* Y3Si5ON9 (Pbcm, #57): r2SCAN shifted to the HSE06 gap a-axis refractive index at 589 nm 2.12, refractive index along the b axis at 589 nm 2.16, n_c(589 nm) 2.14
* C10H11ClN2O2S (P-1, #2): r2SCAN+rVV10 shifted to the HSE06 gap RI at 589 nm (vibration direction 16° from a) 1.58, n(589 nm) at 35° from the b axis 1.92, n (λ = 589 nm, E at 32° to c) 2.05
* GeNTe (C2/m, #12): r2SCAN+rVV10 shifted to the HSE06 gap refractive index along the b axis at 589 nm 1.96, a-axis refractive index at 589 nm 2.00, refractive index n for 589 nm light polarised normal to (001) 3.38
* Rb3Cd2Cl2F5 (I4/mmm, #139): r2SCAN shifted to the HSE06 gap refractive index at 589 nm (E ⊥ c) 1.57, n_c(589 nm) 1.61
* KScGeBr6 (P-31c, #163): r2SCAN+rVV10 shifted to the HSE06 gap refractive index at 589 nm (E ⊥ c) 2.11, n_c(589 nm) 1.99
* Cs2BaNp2S7 (I4/mmm): r2SCAN+rVV10 shifted to the HSE06 gap refractive index at 589 nm (E ⊥ c) 2.35, n_c(589 nm) 2.98
* RbH2I3O9 (P1, #1): r2SCAN shifted to the HSE06 gap RI at 589 nm (vibration direction 52° from a) 1.91, n (λ = 589 nm, E at 35° to c) 1.97, n(589 nm) at 37° from the b axis 2.03
* Ba2AlO3F (P4/nmm): r2SCAN shifted to the HSE06 gap refractive index at 589 nm (E ⊥ c) 1.84, n_c(589 nm) 1.85
* rubidium thallium iron iodide RbTlFe2I8 (C2/m, #12): r2SCAN+U+rVV10 shifted to the HSE06 gap n (λ = 589 nm, E at 4° to c) 2.49, index of refraction at 589 nm approximately perpendicular to the bc-plane 2.55, refractive index along the b axis at 589 nm 2.60
* lead lutetium copper selenide PbLuCuSe3 (Cmcm, #63): r2SCAN shifted to the HSE06 gap+SOC a-axis refractive index at 589 nm 4.23, refractive index along the b axis at 589 nm 4.20, n_c(589 nm) 4.06
* SmGdO2Cl2 (P4mm, #99): r2SCAN shifted to the HSE06 gap refractive index at 589 nm (E ⊥ c) 2.00, n_c(589 nm) 1.96
* C13H12F3N5 (P-1, #2): r2SCAN+rVV10 shifted to the HSE06 gap n(589 nm) at 40° from the b axis 1.50, RI at 589 nm (vibration direction 33° from a) 1.81, n(589 nm) at 51° from the b axis 2.21
* thallium beryllium indium fluoride TlBeInF4 (P21/m, #11): r2SCAN shifted to the HSE06 gap RI at 589 nm (vibration direction 36° from a) 1.90, n (λ = 589 nm, E at 25° to c) 2.06, refractive index along the b axis at 589 nm 2.57
* barium cadmium phosphide Ba2Cd2P3 (C2/m, #12): r2SCAN+rVV10 shifted to the HSE06 gap refractive index along the b axis at 589 nm 3.44, RI at 589 nm (vibration direction 6° from a) 3.62, refractive index at 589 nm nearly normal to the ab plane 3.93
* Sr2La2CuMnO8 (C2/m): r2SCAN+U shifted to the HSE06 gap index of refraction at 589 nm approximately perpendicular to the bc-plane 2.28, n (λ = 589 nm, E at 4° to c) 2.82, refractive index along the b axis at 589 nm 3.34
* C34H28CaN2O8P2 (C2): r2SCAN+rVV10 shifted to the HSE06 gap RI (589 nm, ⊥ bc plane) 1.60, refractive index along the b axis at 589 nm 1.82, n_c(589 nm) 1.91
* Ca2FeVO6 (P21/c): r2SCAN+U shifted to the HSE06 gap RI at 589 nm (vibration direction 27° from a) 2.70, n (λ = 589 nm, E at 62° to c) 2.74, refractive index along the b axis at 589 nm 2.74
* BaCoCm2O5 (Immm, #71): r2SCAN+U shifted to the HSE06 gap a-axis refractive index at 589 nm 2.25, refractive index along the b axis at 589 nm 2.20, n_c(589 nm) 2.22
* barium platinum sulfide Ba3PtS2 (Immm, #71): r2SCAN+rVV10 shifted to the HSE06 gap a-axis refractive index at 589 nm 2.80, refractive index along the b axis at 589 nm 2.94, n_c(589 nm) 2.79
* C5H9EuN2O8 (C2221, #20): r2SCAN+rVV10 shifted to the HSE06 gap a-axis refractive index at 589 nm 1.59, refractive index along the b axis at 589 nm 1.61, n_c(589 nm) 1.55
* C6H6MnN4S2 (P21/c): r2SCAN+rVV10 shifted to the HSE06 gap n_c(589 nm) 1.64, refractive index along the b axis at 589 nm 1.87, RI (589 nm, ⊥ bc plane) 1.91
* francium sodium molybdenum fluoride Fr2NaMo3F12 (R-3m, #166): r2SCAN+U shifted to the HSE06 gap refractive index at 589 nm (E ⊥ c) 1.56, n_c(589 nm) 1.59
* Li4PdGeO6 (C2, #5): r2SCAN shifted to the HSE06 gap refractive index n for 589 nm light polarised normal to (001) 2.10, refractive index along the b axis at 589 nm 2.30, a-axis refractive index at 589 nm 2.30
* NiMn(OH)2Cl2 (P3m1): r2SCAN+U+rVV10 shifted to the HSE06 gap refractive index at 589 nm (E ⊥ c) 1.86, n_c(589 nm) 1.85